Simulation summary

When WOF₄ + GeH₄ → WH(O)F₃ + GeH₃F (gas-phase ligand exchange) is calculated with transition-state theory with Eckart tunneling on PW6B95-D3(BJ)//ωB97X-D3(BJ) (remark: not checked against measurements), the log10 of the high-pressure-limit rate constant (cm³ molecule⁻¹ s⁻¹) at 100 °C is -27.9, the log10 of the high-pressure-limit rate constant (cm³ molecule⁻¹ s⁻¹) at 200 °C is -24.8, the log10 of the high-pressure-limit rate constant (cm³ molecule⁻¹ s⁻¹) at 300 °C is -22.7 and the log10 of the high-pressure-limit rate constant (cm³ molecule⁻¹ s⁻¹) at 400 °C is -21.2.